Computed values

## ordered TaTe0.5S1.5 (Imm2, No. 44)
r²SCAN+rVV10 results
density ρ: 7.49 g/cc
E_hull (compound itself excluded from the hull): 66 meV per atom
cohesive energy: 5.73 eV atom⁻¹
total DOS at the Fermi energy: 0.62 per eV per atom